First-principles data

| Crystal | Space group | Case | Functional | Atomic volume [Å³/atom] |
|---|---|---|---|---|
| BaHOCl | P6$_3$mc | - | PBEsol+D3(BJ) | 20.5 |
| TaNbB4 | P6/mmm | 1 + 1 superlattice | r2SCAN meta-GGA | 9.2 |
| Ti4Sn2CP | P-6m2 | 2 + 2 superlattice | DFT (PBEsol) | 15.9 |
| AgPSe | Pnma | - | DFT (PBEsol) | 22.0 |
| Ag$_4$PtAu | P$\bar{3}$m1 | periodic 2/2 multilayer | DFT (PBEsol) | 16.3 |
| Ba$_2$CoGe | R3m | - | r2SCAN meta-GGA | 35.1 |
| ordered Cs$_{0.5}$K$_{0.5}$BaSb | P$\bar{3}$m1 | periodic 1/1 multilayer | PET-OMAD-S+D3(BJ) (machine-learned potential) | 36.4 |
| ordered Mg$_{0.5}$Zn$_{0.5}$S | P3m1 | periodic 3/3 multilayer | r2SCAN+rVV10 | 20.9 |